rhodium lead arsenide (Rh$_2$PbAs) (Pmc2$_1$)
functional: r²SCAN
atomic volume: 18 Å^3/atom

Rb$_2$SiH$_6$ (Fm$\bar{3}$m), under biaxial strain of -3% in the (111) plane, other dimensions fixed
functional: r²SCAN0
calculated band gap E$_g$: 4.3 eV